DFT results

Calculations on the isolated neutral Ar–Rb diatomic system (zero of energy at infinitely separated atoms, lowest electronic state obtained) with scalar-relativistic r2SCAN (remark: not checked against measurements) yield a potential energy of interaction with the atoms 1.1 Å apart of 96.48 eV, a potential energy of interaction with the atoms 1.2 Å apart of 68.86 eV, a potential energy of interaction with the atoms 1.3 Å apart of 50.14 eV, a potential energy of interaction with the atoms 1.4 Å apart of 37.02 eV, a potential energy of interaction with the atoms 1.5 Å apart of 27.17 eV and a potential energy of interaction with the atoms 1.6 Å apart of 19.96 eV.
Calculations on the isolated neutral C–Ag diatomic system (zero of energy at infinitely separated atoms, lowest electronic state obtained) with scalar-relativistic PBE0 (remark: not checked against measurements) yield a potential energy of interaction with the atoms 0.15 Å apart of 9284.7 eV, a potential energy of interaction with the atoms 0.2 Å apart of 5467.3 eV, a potential energy of interaction with the atoms 0.25 Å apart of 3436.4 eV, a potential energy of interaction with the atoms 0.3 Å apart of 2248.5 eV, a potential energy of interaction with the atoms 0.35 Å apart of 1531.9 eV and a potential energy of interaction with the atoms 0.4 Å apart of 1085.3 eV.
With scalar-relativistic r2SCAN, we obtain for the isolated neutral Mo–Lu diatomic system (zero of energy at infinitely separated atoms, lowest electronic state obtained) (remark: not checked against measurements) a potential energy of interaction with the atoms 0.35 Å apart of 10001.6 eV, a potential energy of interaction with the atoms 0.4 Å apart of 6847.1 eV, a potential energy of interaction with the atoms 0.45 Å apart of 4803.4 eV, a potential energy of interaction with the atoms 0.5 Å apart of 3382.9 eV, a potential energy of interaction with the atoms 0.6 Å apart of 1761.7 eV and a potential energy of interaction with the atoms 0.7 Å apart of 994.3 eV.
With scalar-relativistic MP2, we obtain for the isolated neutral Mn–Cs diatomic system (zero of energy at infinitely separated atoms, lowest electronic state obtained) (remark: not checked against measurements; less sure, as one determinant describes the pair poorly; far from CCSD(T), as second order isn't enough) a potential energy of interaction with the atoms 1.6 Å apart of 13.55 eV.
Calculations on the isolated neutral P–V diatomic system (zero of energy at infinitely separated atoms, lowest electronic state obtained) with scalar-relativistic ωB97M-V (remark: not checked against measurements) yield a potential energy of interaction with the atoms 0.15 Å apart of 11777.4 eV, a potential energy of interaction with the atoms 0.2 Å apart of 6746.3 eV, a potential energy of interaction with the atoms 0.25 Å apart of 4307.9 eV, a potential energy of interaction with the atoms 0.3 Å apart of 2895.0 eV, a potential energy of interaction with the atoms 0.35 Å apart of 1967.4 eV and a potential energy of interaction with the atoms 0.4 Å apart of 1380.7 eV.
Calculations on an isolated pair of neutral F and Sn atoms (lowest electronic state found, relative to the separate atoms) with scalar-relativistic LDA (remark: not checked against measurements) yield a potential energy of interaction with the atoms 0.2 Å apart of 8299.4 eV, a potential energy of interaction with the atoms 0.25 Å apart of 5106.9 eV, a potential energy of interaction with the atoms 0.3 Å apart of 3349.6 eV, a potential energy of interaction with the atoms 0.35 Å apart of 2325.1 eV, a potential energy of interaction with the atoms 0.4 Å apart of 1674.6 eV and a potential energy of interaction with the atoms 0.45 Å apart of 1219.6 eV.
With scalar-relativistic CCSD(T), we obtain for the isolated neutral K–Hg diatomic system (zero of energy at infinitely separated atoms, lowest electronic state obtained) (remark: not checked against measurements) a potential energy of interaction with the atoms 0.4 Å apart of 4079.1 eV, a potential energy of interaction with the atoms 0.45 Å apart of 2892.2 eV, a potential energy of interaction with the atoms 0.6 Å apart of 1194.3 eV, a potential energy of interaction with the atoms 0.7 Å apart of 703.3 eV, a potential energy of interaction with the atoms 0.8 Å apart of 422.7 eV and a potential energy of interaction with the atoms 0.9 Å apart of 263.3 eV.
With scalar-relativistic ωB97M-V, we obtain for the isolated neutral Ar–Cd diatomic system (zero of energy at infinitely separated atoms, lowest electronic state obtained) (remark: not checked against measurements) a potential energy of interaction with the atoms 1.3 Å apart of 42.34 eV, a potential energy of interaction with the atoms 1.4 Å apart of 29.43 eV, a potential energy of interaction with the atoms 1.5 Å apart of 20.53 eV, a potential energy of interaction with the atoms 1.6 Å apart of 14.40 eV, a potential energy of interaction with the atoms 1.8 Å apart of 7.249 eV and a potential energy of interaction with the atoms 2 Å apart of 3.796 eV.
Calculations on an isolated pair of neutral Cu and Lu atoms (lowest electronic state found, relative to the separate atoms) with scalar-relativistic r2SCAN (remark: not checked against measurements) yield a potential energy of interaction with the atoms 0.35 Å apart of 7358.0 eV, a potential energy of interaction with the atoms 0.4 Å apart of 4940.7 eV, a potential energy of interaction with the atoms 0.45 Å apart of 3430.7 eV, a potential energy of interaction with the atoms 0.5 Å apart of 2450.4 eV, a potential energy of interaction with the atoms 0.6 Å apart of 1311.5 eV and a potential energy of interaction with the atoms 0.7 Å apart of 710.5 eV.
With scalar-relativistic ωB97M-V, we obtain for the isolated neutral Ge–Re diatomic system (zero of energy at infinitely separated atoms, lowest electronic state obtained) (remark: not checked against measurements; lacks spin-orbit coupling, which matters here) a potential energy of interaction with the atoms 1 Å apart of 180.3 eV, a potential energy of interaction with the atoms 1.1 Å apart of 113.9 eV, a potential energy of interaction with the atoms 1.2 Å apart of 72.93 eV, a potential energy of interaction with the atoms 1.3 Å apart of 47.05 eV, a potential energy of interaction with the atoms 1.4 Å apart of 29.66 eV and a potential energy of interaction with the atoms 1.5 Å apart of 17.99 eV.
With scalar-relativistic PBE0, we obtain for the isolated neutral Tc–Pd diatomic system (zero of energy at infinitely separated atoms, lowest electronic state obtained) (remark: not checked against measurements) a potential energy of interaction with the atoms 0.7 Å apart of 949.8 eV, a potential energy of interaction with the atoms 0.8 Å apart of 549.1 eV, a potential energy of interaction with the atoms 0.9 Å apart of 322.4 eV, a potential energy of interaction with the atoms 1 Å apart of 194.1 eV, a potential energy of interaction with the atoms 1.1 Å apart of 118.5 eV and a potential energy of interaction with the atoms 1.2 Å apart of 72.62 eV.
With scalar-relativistic r2SCAN, we obtain for the isolated neutral Al–V diatomic system (zero of energy at infinitely separated atoms, lowest electronic state obtained) (remark: not checked against measurements; r2SCAN's free V atom has a configuration that isn't the lowest in CCSD(T)) a potential energy of interaction with the atoms 1.4 Å apart of 11.60 eV, a potential energy of interaction with the atoms 1.5 Å apart of 7.642 eV, a potential energy of interaction with the atoms 1.6 Å apart of 5.001 eV, a potential energy of interaction with the atoms 1.8 Å apart of 1.417 eV, a potential energy of interaction with the atoms 2 Å apart of -0.516 eV and a potential energy of interaction with the atoms 2.2 Å apart of -1.419 eV.
With scalar-relativistic CCSD(T), we obtain for the isolated neutral Au–Hg diatomic system (zero of energy at infinitely separated atoms, lowest electronic state obtained) (remark: not checked against measurements) a potential energy of interaction with the atoms 0.45 Å apart of 8236.8 eV, a potential energy of interaction with the atoms 0.9 Å apart of 605.5 eV, a potential energy of interaction with the atoms 1 Å apart of 381.9 eV, a potential energy of interaction with the atoms 1.1 Å apart of 247.4 eV, a potential energy of interaction with the atoms 1.3 Å apart of 106.3 eV and a potential energy of interaction with the atoms 1.4 Å apart of 70.22 eV.
Calculations on the isolated neutral Cu–Hf diatomic system (zero of energy at infinitely separated atoms, lowest electronic state obtained) with scalar-relativistic Hartree-Fock (remark: not checked against measurements; lacks spin-orbit coupling, which matters here) yield a potential energy of interaction with the atoms 1 Å apart of 142.8 eV, a potential energy of interaction with the atoms 1.1 Å apart of 88.33 eV, a potential energy of interaction with the atoms 1.2 Å apart of 55.34 eV, a potential energy of interaction with the atoms 1.3 Å apart of 35.21 eV, a potential energy of interaction with the atoms 1.4 Å apart of 22.90 eV and a potential energy of interaction with the atoms 1.5 Å apart of 15.29 eV.
With scalar-relativistic LDA, we obtain for the isolated neutral Ir–Pb diatomic system (zero of energy at infinitely separated atoms, lowest electronic state obtained) (remark: not checked against measurements; lacks spin-orbit coupling, which matters here) a potential energy of interaction with the atoms 2 Å apart of -1.670 eV, a potential energy of interaction with the atoms 2.2 Å apart of -4.553 eV and a potential energy of interaction with the atoms 2.4 Å apart of -5.259 eV.
Calculations on the isolated neutral Hg–Bi diatomic system (zero of energy at infinitely separated atoms, lowest electronic state obtained) with scalar-relativistic Hartree-Fock (remark: not checked against measurements; lacks spin-orbit coupling, which matters here) yield a potential energy of interaction with the atoms 1.2 Å apart of 184.6 eV, a potential energy of interaction with the atoms 1.3 Å apart of 121.7 eV, a potential energy of interaction with the atoms 1.4 Å apart of 80.37 eV, a potential energy of interaction with the atoms 1.5 Å apart of 53.39 eV, a potential energy of interaction with the atoms 1.6 Å apart of 35.76 eV and a potential energy of interaction with the atoms 1.8 Å apart of 16.48 eV.
With scalar-relativistic r2SCAN, we obtain for the isolated neutral In–Re diatomic system (zero of energy at infinitely separated atoms, lowest electronic state obtained) (remark: not checked against measurements; lacks spin-orbit coupling, which matters here) a potential energy of interaction with the atoms 1.8 Å apart of 8.616 eV, a potential energy of interaction with the atoms 2 Å apart of 2.439 eV, a potential energy of interaction with the atoms 2.2 Å apart of -0.099 eV and a potential energy of interaction with the atoms 2.4 Å apart of -0.998 eV.
With scalar-relativistic Hartree-Fock, we obtain for an isolated pair of neutral Cd and I atoms (lowest electronic state found, relative to the separate atoms) (remark: not checked against measurements) a potential energy of interaction with the atoms 0.8 Å apart of 733.3 eV, a potential energy of interaction with the atoms 0.9 Å apart of 472.0 eV, a potential energy of interaction with the atoms 1 Å apart of 300.4 eV, a potential energy of interaction with the atoms 1.1 Å apart of 191.6 eV, a potential energy of interaction with the atoms 1.2 Å apart of 123.6 eV and a potential energy of interaction with the atoms 1.3 Å apart of 80.95 eV.
With scalar-relativistic PBE0, we obtain for an isolated pair of neutral H and Ni atoms (lowest electronic state found, relative to the separate atoms) (remark: not checked against measurements) a potential energy of interaction with the atoms 0.05 Å apart of 5570.3 eV, a potential energy of interaction with the atoms 0.07 Å apart of 3514.2 eV, a potential energy of interaction with the atoms 0.1 Å apart of 2073.8 eV, a potential energy of interaction with the atoms 0.125 Å apart of 1459.4 eV, a potential energy of interaction with the atoms 0.15 Å apart of 1077.9 eV and a potential energy of interaction with the atoms 0.2 Å apart of 636.4 eV.
Calculations on the isolated neutral O–Pb diatomic system (zero of energy at infinitely separated atoms, lowest electronic state obtained) with scalar-relativistic MP2 (remark: not checked against measurements) yield a potential energy of interaction with the atoms 0.8 Å apart of 205.1 eV.
Calculations on the isolated neutral Ir–Tl diatomic system (zero of energy at infinitely separated atoms, lowest electronic state obtained) with scalar-relativistic LDA (remark: not checked against measurements) yield a potential energy of interaction with the atoms 0.45 Å apart of 8127.3 eV, a potential energy of interaction with the atoms 0.5 Å apart of 5634.0 eV, a potential energy of interaction with the atoms 0.6 Å apart of 2923.1 eV, a potential energy of interaction with the atoms 0.7 Å apart of 1633.1 eV, a potential energy of interaction with the atoms 0.8 Å apart of 951.8 eV and a potential energy of interaction with the atoms 0.9 Å apart of 573.5 eV.
With scalar-relativistic CCSD(T), we obtain for the isolated neutral Mg–Ag diatomic system (zero of energy at infinitely separated atoms, lowest electronic state obtained) (remark: not checked against measurements) a potential energy of interaction with the atoms 0.2 Å apart of 10233.7 eV, a potential energy of interaction with the atoms 0.25 Å apart of 6281.1 eV, a potential energy of interaction with the atoms 0.3 Å apart of 4129.1 eV, a potential energy of interaction with the atoms 0.35 Å apart of 2876.9 eV, a potential energy of interaction with the atoms 0.4 Å apart of 2062.1 eV and a potential energy of interaction with the atoms 0.45 Å apart of 1485.5 eV.
Calculations on an isolated pair of neutral Cr and Pt atoms (lowest electronic state found, relative to the separate atoms) with scalar-relativistic ωB97M-V (remark: not checked against measurements) yield a potential energy of interaction with the atoms 0.7 Å apart of 717.7 eV, a potential energy of interaction with the atoms 0.8 Å apart of 408.8 eV and a potential energy of interaction with the atoms 0.9 Å apart of 240.7 eV.
Calculations on the isolated neutral C–Mg diatomic system (zero of energy at infinitely separated atoms, lowest electronic state obtained) with scalar-relativistic PBE0 (remark: not checked against measurements) yield a potential energy of interaction with the atoms 1.3 Å apart of 7.480 eV, a potential energy of interaction with the atoms 1.4 Å apart of 4.283 eV, a potential energy of interaction with the atoms 1.5 Å apart of 1.931 eV, a potential energy of interaction with the atoms 1.6 Å apart of 0.367 eV, a potential energy of interaction with the atoms 1.8 Å apart of -1.238 eV and a potential energy of interaction with the atoms 2 Å apart of -1.718 eV.
With scalar-relativistic LDA, we obtain for an isolated pair of neutral Fe and Co atoms (lowest electronic state found, relative to the separate atoms) (remark: not checked against measurements) a potential energy of interaction with the atoms 2 Å apart of -4.197 eV.
With scalar-relativistic PBE0, we obtain for the isolated neutral Cr–Bi diatomic system (zero of energy at infinitely separated atoms, lowest electronic state obtained) (remark: not checked against measurements) a potential energy of interaction with the atoms 0.3 Å apart of 10987.4 eV, a potential energy of interaction with the atoms 0.35 Å apart of 7284.7 eV, a potential energy of interaction with the atoms 0.4 Å apart of 4979.9 eV, a potential energy of interaction with the atoms 0.45 Å apart of 3529.2 eV, a potential energy of interaction with the atoms 0.5 Å apart of 2569.1 eV and a potential energy of interaction with the atoms 0.6 Å apart of 1407.1 eV.
Calculations on an isolated pair of neutral He and O atoms (lowest electronic state found, relative to the separate atoms) with scalar-relativistic ωB97M-V (remark: not checked against measurements) yield a potential energy of interaction with the atoms 1.2 Å apart of 2.278 eV, a potential energy of interaction with the atoms 1.3 Å apart of 2.262 eV, a potential energy of interaction with the atoms 1.4 Å apart of 1.555 eV, a potential energy of interaction with the atoms 1.5 Å apart of 1.046 eV, a potential energy of interaction with the atoms 1.6 Å apart of 0.697 eV and a potential energy of interaction with the atoms 1.8 Å apart of 0.299 eV.
With scalar-relativistic PBE0, we obtain for the isolated neutral Br–Nb diatomic system (zero of energy at infinitely separated atoms, lowest electronic state obtained) (remark: not checked against measurements) a potential energy of interaction with the atoms 2.2 Å apart of -3.468 eV.
Calculations on a pair of neutral H atoms in vacuum (zero of energy at infinitely separated atoms, lowest electronic state obtained) with scalar-relativistic LDA (remark: not checked against measurements) yield a potential energy of interaction with the atoms 0.05 Å apart of 237.7 eV, a potential energy of interaction with the atoms 0.07 Å apart of 156.0 eV, a potential energy of interaction with the atoms 0.1 Å apart of 95.37 eV, a potential energy of interaction with the atoms 0.125 Å apart of 67.62 eV, a potential energy of interaction with the atoms 0.15 Å apart of 49.54 eV and a potential energy of interaction with the atoms 0.2 Å apart of 27.88 eV.
With scalar-relativistic MP2, we obtain for an isolated pair of neutral Ar and Cs atoms (lowest electronic state found, relative to the separate atoms) (remark: not checked against measurements) a potential energy of interaction with the atoms 0.9 Å apart of 275.9 eV, a potential energy of interaction with the atoms 1 Å apart of 193.7 eV, a potential energy of interaction with the atoms 1.1 Å apart of 137.0 eV, a potential energy of interaction with the atoms 1.2 Å apart of 96.73 eV, a potential energy of interaction with the atoms 1.3 Å apart of 68.98 eV and a potential energy of interaction with the atoms 1.4 Å apart of 50.36 eV.
With scalar-relativistic ωB97M-V, we obtain for the isolated neutral Cl–Ar diatomic system (zero of energy at infinitely separated atoms, lowest electronic state obtained) (remark: not checked against measurements) a potential energy of interaction with the atoms 2.8 Å apart of 0.040 eV and a potential energy of interaction with the atoms 3 Å apart of -0.007 eV.
With scalar-relativistic ωB97M-V, we obtain for the isolated neutral Mn–Co diatomic system (zero of energy at infinitely separated atoms, lowest electronic state obtained) (remark: not checked against measurements) a potential energy of interaction with the atoms 0.6 Å apart of 565.3 eV, a potential energy of interaction with the atoms 0.7 Å apart of 306.7 eV, a potential energy of interaction with the atoms 0.8 Å apart of 176.1 eV, a potential energy of interaction with the atoms 0.9 Å apart of 103.3 eV, a potential energy of interaction with the atoms 1 Å apart of 60.31 eV and a potential energy of interaction with the atoms 1.1 Å apart of 35.22 eV.